uncoated rutile-phase SnO2(110), ordered monolayer of the carboxylic acid C3H6O2 (R-COOH → RCOO* + H*, R = ethyl, H* on a surface anion), 2-molecule cell, 3.11 molecules/nm² by rev-vdW-DF2 (remark: this kind of calculation missed its lab check; sensitive to the slab's thickness) => monolayer thickness (top atom of the uncoated surface to top atom of the molecules, excluding H) 3.0 Å
CF2 adsorbed on hydroxylated α-Al2O3(1-102), with 4.1 terminal OH and 4.1 bridging OH per nm², coverage 0.82 per nm², reacted: split into CF (on Al and O) and F (on Al), 1 C-F bond opened by r2SCAN+rVV10 (remark: not checked against measurements; other products may be lower) => reactive adsorption energy from the gas (negative if exothermic) -3.89 eV
Ga atom dissolved interstitially in amorphous Ta2O5, defect charge +3, ensemble average over cells by DD-PBE0 on r2SCAN geometries (remark: not checked against measurements; a learned potential made the glass) => effective migration barrier over 10 Å, measured from the lowest site 2.32 eV
HfO2 in Pca21, No. 29, tantalum at the hafnium position (Ta(Hf)), charge -1, spin 1, about C1 symmetry, nucleus: Ta with 7 O at 2.12 to 2.31 Å, part of the defect and with the most spin by r2SCAN on HSE06 geometries (remark: the electron may be partly the host's own) => site spin magnetisation (Voronoi-cell integration) 1.273 electrons